DFT results

## gas-phase dissociation CrMe⁺ → Cr⁺ + CH3
ωB97M-V//ωB97X-D3(BJ) results
remark: not checked against measurements
energy of dissociation at 0 K: 1.58 eV

## the gas-phase dissociation WO2Br⁺ → WO2 + Br⁺
ωB97M-V//ωB97X-D3(BJ) results
remark: not checked against measurements; spin-contaminated
energy of dissociation at 0 K: 6.38 eV

## gas-phase dissociation Al(tBu)2⁺ → Al(tBu)⁺ + tBu
ωB97M-V//ωB97X-D3(BJ) results
remark: not checked against measurements
energy of dissociation at 0 K: 2.41 eV

## gas-phase dissociation Ti(OEt)2⁻ → Ti(OEt) + OEt⁻
ωB97M-V//ωB97X-D3(BJ) results
remark: not checked against measurements; a ground state's spin is unsure
energy of dissociation at 0 K: 3.91 eV

## the gas-phase dissociation TaOF⁻ → TaO⁻ + F
ωB97M-V//ωB97X-D3(BJ) results
remark: not checked against measurements
energy of dissociation at 0 K: 6.78 eV

## reaction Zn(CF₃)₂⁺(g) → Zn(CF₃)(g) + CF₃⁺(g)
ωB97M-V//ωB97X-D3(BJ) results
remark: not checked against measurements
energy of dissociation at 0 K: 1.65 eV

## gas-phase dissociation GeCl(NMe2)⁻ → Ge(NMe2) + Cl⁻
ωB97M-V//ωB97X-D3(BJ) results
remark: not checked against measurements
energy of dissociation at 0 K: 1.17 eV

## gas-phase dissociation BCl(PH3)⁻ (rearranged) → B(PH3) + Cl⁻
ωB97M-V//ωB97X-D3(BJ) results
remark: not checked against measurements; a ground state's spin is unsure
energy of dissociation at 0 K: 4.37 eV

## the gas-phase dissociation CH2tBu⁻ → Me2C=CH2 + CH3⁻, parent molecule: neopentyl radical
ωB97M-V//ωB97X-D3(BJ) results
remark: not checked against measurements
energy of dissociation at 0 K: 0.90 eV

## the gas-phase dissociation SiF2ClI⁻ → SiF2I⁻ + Cl
ωB97M-V//ωB97X-D3(BJ) results
remark: not checked against measurements
energy of dissociation at 0 K: 2.81 eV

## gas-phase dissociation SiCl2(OiPr)⁻ → SiCl2⁻ + OiPr
ωB97M-V//ωB97X-D3(BJ) results
remark: not checked against measurements
energy of dissociation at 0 K: 4.57 eV

## gas-phase H-loss channel [RhH(PF₃)]⁺ → [Rh(PF₃)]⁺ + H
ωB97M-V//ωB97X-D3(BJ) results
remark: not checked against measurements; unsure, as CCSD(T) disagrees
energy of dissociation at 0 K: 2.50 eV